Calculated properties

TaCoAl [P-62m, no. 189] by LDA → electronic density of states near the Fermi level (within about 0.2 eV) 0.521 states/eV per atom
Ti3SbTe6 [R-3, no. 148] by PBEsol → calculated band-gap energy 0.00 eV
Zr2CdC [P63/mmc, no. 194] by LDA → electronic density of states near the Fermi level (within about 0.2 eV) 0.718 states/eV per atom
Hf3SSe3Te2 [Cm, no. 8], +1.6% biaxial strain in (100), no Poisson relaxation by rev-vdW-DF2 → electronic density of states near the Fermi level (within about 0.2 eV) 0.090 states/eV per atom, total energy per atom referenced to zero strain 2.943 meV atom⁻¹, average in-plane normal stress (+ tensile, − compressive) 1.222 GPa